crystal; space group; system; theory; remark; result
RuH2(PF3)2 adsorbed on Al-terminated RuAl(100) with 7.4 × 10¹⁴ atoms/cm² of predeposited Al; -; slab cell with a surface area of 1.07 nm²; rev-vdW-DF2; -; "shortest Ru-Al distance (adsorbate Ru, surface Al) 2.56 angstrom; shortest H-Al distance (adsorbate H, surface Al) 1.81 angstrom; adsorbate Ru–P bond length 2.22 angstrom; d_max(F-P) within the adsorbate 1.62 angstrom; d_max(Ru-H) within the adsorbate 1.70 angstrom"
TiO2:Al (rutile, 2 Al_Ti + 1 V_O in 16 f.u.); -; epitaxial (110) film at a biaxial strain of +2%, most stable of the arrangements tested, Cm phase; r2SCAN+rVV10; "not checked against measurements; the rutile cell can't hold a distortion that may lower it; for one orientation of the dopants"; "energy cost of straining the stress-free cell 36.6 meV per formula unit; mean in-plane stress σ∥ (tension positive) 8.9 GPa"
sapphire (aluminum oxide); -; Al-site La, charge +2, spin 1, about C1 symmetry, nucleus: O with 3 Al at 1.88 to 2.00 Å and 1 O at 2.12 Å, with the most spin, mean of 2 alike; DD-PBE0 on HSE06 geometries; -; "¹⁷O isotropic hyperfine coupling constant -31.8 MHz; axial component of the ¹⁷O hyperfine tensor, (A∥ − A_iso)/2 -47.4 MHz; nuclear quadrupole coupling constant of ¹⁷O -9.82 MHz; net unpaired spin inside the atomic Voronoi polyhedron 0.578 electrons"
C2H6 adsorbed on the Ni(111) surface; -; -; RPBE//rev-vdW-DF2; the same calculation in rev-vdW-DF2 missed its lab check; "energy of adsorption (negative = exothermic) 0.17 eV; formation energy relative to CH4(g) and H2(g) 0.99 eV"
Cu(C2H7NO)(H2O)4²⁺ (aq); -; "octahedral, doublet, ligand bound by 1 alcohol OH and 1 amine N, protonated at coordinated alcohol O; ligand, in any protonation state: ethanolamine"; B3LYP-D4/C-PCM with 12 explicit outer waters; -; "avg. d(Cu–N_amine) 2.009 angstrom; mean bond length from Cu to the ligand's alcohol OH 2.110 Å; average Cu–O distance to the coordinated water molecules 2.219 angstrom; no. of H-bonds donated to outer H₂O 10; no. of H-bonds accepted from outer H₂O 4"
pair of neutral Si and Y atoms in vacuum; -; lowest state found, impact parameter b = 0, vs. Ecm; scalar-relativistic CCSD(T); "not checked against measurements; less sure, as one determinant describes the pair poorly"; "apsis of the collision at 3 eV 1.789 angstrom; apsis of the collision at 10 eV 1.566 angstrom"
clean Si(001)-2×1; -; reaction AsH2C(CH3)3(g) → AsHC(CH3)3* + H* (dissociative adsorption) at the two atoms of one dimer (bare Si and bare Si), 2.36 nm² cell; rev-vdW-DF2//r2SCAN+rVV10; r2SCAN+rVV10 missed its lab check on barriers; "transition-state energy relative to the adsorbed state 0.51 eV; saddle-point energy relative to the separated reactants -0.79 eV; energy barrier of the reverse step 1.59 eV"
O_i defect in a TaN(001)/a-SiO2/TaN(001) capacitor stack with an added O areal density of 4.0 nm⁻²; -; at interface 1, 2.0 Å away from the last atomic plane of the electrode, 8.0×10¹³ cm⁻²; LAK; "one site in one model; includes a wider rearrangement of the stack; not checked against measurements"; E_form (EF = electrode Fermi level, μ referenced to molecular O2) -3.87 eV
GeH(GeH3)F-H + HO2⁻ reaction (aqueous Ge–H oxidation, Ge cluster model); -; stepwise oxidative pathway, 1 M etchant, 3 added explicit waters; ωB97M-V/SMD//B3LYP-D4; this method missed its lab check; "relative Gibbs energy of the pre-reactive complex (25 °C, separated reactants as zero) 22.7 kJ/mol; ΔG‡(TS1) relative to separated reactants (Ge–O formation + 2 H transfers, 25 °C) 31.8 kJ/mol; Gibbs energy of the addition intermediate at 25 °C measured from the isolated reactants -13.3 kJ/mol; relative Gibbs energy of the post-reaction complex (25 °C, separated reactants as zero) -388.0 kJ/mol"
clean TiN(100); -; reaction MoCp2H2 → MoH2(C5H5)* + C5H5* (MoCp2H2 = bis(cyclopentadienyl)dihydridomolybdenum), A = 1.16 nm², P = 10 Pa; transition-state theory on optB88-vdW//r2SCAN+rVV10; "r2SCAN+rVV10 missed its lab check on sticking probabilities; a higher saddle may lie on the way; crowded by its periodic images; the adsorbed molecule has a nearly broken bond; the product can fall back, so it assumes a further step that takes 1 s"; "log10(r_net / s⁻¹) per site at 150 °C, competing reactions neglected 2.2; log10(r_net / s⁻¹) per site at 250 °C, competing reactions neglected 1.9; log10(r_net / s⁻¹) per site at 350 °C, competing reactions neglected 1.7; log10(r_net / s⁻¹) per site at 450 °C, competing reactions neglected 1.4"
reaction C2H4* → 2 CH2* on Al-terminated γ-TiAl(110); -; -; RPBE//rev-vdW-DF2; -; Ea,app (from the gas-phase reactant) 1.40 eV
gas-phase dissociative ionization e⁻ + SiF2(NEt2) → SiF2 + NEt2⁺ (rearranged) + 2 e⁻; -; -; PBE0-D3(BJ)//ωB97X-D3(BJ); not checked against measurements; thermodynamic threshold (T = 0 K) 7.25 eV
W atom occupying an Ta site in amorphous Ni50Ta50; -; mean across local environments, one per site; RPBE on r2SCAN geometries; "not checked against measurements; a learned potential made the glass; only 2 sites gave a value; sites were chosen for an easy hop of the host's atom"; "binding energy of the solute–V_Ta pair at neighbouring sites (positive = bound) -0.40 eV; vacancy-mediated migration barrier into an adjacent Ta vacancy 0.51 eV"
the gas-phase dissociative electron attachment e⁻ + SiFClI2 → SiFI2 + Cl⁻; -; -; B2GP-PLYP-D3(BJ)//ωB97X-D3(BJ); not checked against measurements; thermodynamic threshold (T = 0 K) 0.95 eV
In-Ga-Zn oxide (amorphous, 2:1:1 metal atomic ratio); -; "O atom (bonded to 1 In and 3 Zn; 3.16 Å from the defect) at an O vacancy (charge +2; the missing O was bonded to 3 In and 1 Zn; nearest metals In at 2.4 Å, Zn at 2.5 Å, In at 2.6 Å, In at 2.6 Å and In at 3.4 Å)"; HSE06 on r2SCAN geometries; "such values missed their lab check; a learned potential made the glass"; ¹⁷O quadrupolar coupling constant C_Q -4.16 MHz
quartz (silica); P3221, No. 154; Si-site Cu, charge +1, spin 2, about C2 symmetry, nucleus: Si with 4 O at 1.60 to 1.65 Å, 3.08 Å from the atom with the most spin, mean of 2 alike; PBEsol on HSE06 geometries; "a lower, rearranged state exists; the isotropic part lacks core polarization"; "²⁹Si Fermi contact term 1.74 MHz; ²⁹Si anisotropic HFCC A_aniso (A∥ = A_iso + 2A_aniso) -0.56 MHz"
ScI3 (scandium iodide); R-3, No. 148; -; rev-vdW-DF2; not checked against measurements; ΔHf (from solid Sc and I₂ gas) -1.58 eV atom⁻¹
Al(CH3)2 + SiCl4 abstraction channel of the gas-phase Al(CH3)2Cl + SiCl3 reaction; -; -; PBE0-D3(BJ) on a saddle from the learned potential OrbMol-v2; "not checked against measurements; DFT didn't confirm this saddle"; relative electronic energy of the doublet TS (separated reactants = 0) -1.9 kJ/mol
clean ruthenium (0001) surface; -; "reaction Ta(NMe2)5 → C10H29N5Ta* + H* (by C-H scission; Ta(NMe2)5 = pentakis(dimethylamido)tantalum) at a full inhibitor layer of acetylacetone (enol) (bound by Hacac → C5H7O2* + ½ H2; 2.5 per nm²), less one molecule per cell,, in-plane cell area 1.57 nm²"; r2SCAN+rVV10; "not checked against measurements; a product has no bond to the surface, and might desorb"; E(adsorbed products) − E(separated reactants) -0.70 eV
gas-phase reaction SiH2I2 + NH3 → SiH2I(NH2) + HI; -; -; transition-state theory on CCSD(T)//PBE0-D3(BJ); "not checked against measurements; the barrier from the reactants' complex may be much higher"; "log10 of the pseudo-first-order rate constant in s⁻¹ at 100 Pa of co-reactant and 200 °C 0.5; log10 of the pseudo-first-order rate constant in s⁻¹ at 100 Pa of co-reactant and 300 °C 0.9; log10 of the pseudo-first-order rate constant in s⁻¹ at 100 Pa of co-reactant and 400 °C 1.2"
HfPtAl; P-62c, No. 190; r2SCAN lattice parameters and atomic positions; LAK + Boltzmann transport with a constant relaxation time; "the same calculation in r2SCAN missed its lab check on Hall coefficients for a constant mean free path; so anisotropic that a polycrystal's value can lie far from the mean"; "ordinary RH (B ∥ a, B → 0, 295 K) 2.99 ×10⁻¹⁰ m³/C; low-field ordinary Hall coefficient RH at 295 K for B ∥ c 62.1 ×10⁻¹⁰ m³/C; ordinary Hall coefficient R0 in the weak-field limit at 295 K, averaged over directions (negative for electron-like carriers) 22.7 ×10⁻¹⁰ m³/C"
the gas-phase reaction SiI3OC(CH3)(CHC(CH3)(O)) → SiI2OC(CH3)(CHC(CH3)(O)) + I; -; -; PBE0-D3(BJ); -; "reaction enthalpy at 298 K 137.2 kJ/mol; entropy change of the reaction at 298 K and 1 bar 129 J/(mol K)"
the gas-phase ion-pair formation e⁻ + MoCl2Br3 → MoCl2Br2⁺ + Br⁻ + e⁻; -; -; B2GP-PLYP-D3(BJ)//ωB97X-D3(BJ); not checked against measurements; thermodynamic threshold (T = 0 K) 6.61 eV
Si dangling bond (backed by three O) with added H near the interface of SiO2 on Si(111); -; z = 4.8 Å into amorphous SiO2, with z = 0 at interface 2; HISS; "one site in one model; a lower structure may be missing; the same calculation in HSE06 missed its lab check"; "binding energy Eb referenced to an isolated H atom, positive for a bound state, with the defect charge unchanged at 0 4.34 eV; binding energy relative to an isolated H atom with the Fermi level at the Si valence band maximum (positive = bound) 4.18 eV; dissociation energy to release a free H atom with the Fermi level at midgap of Si (positive if bound) 4.34 eV; binding energy relative to an isolated H atom with the Fermi level at the Si conduction band minimum (positive = bound) 4.34 eV"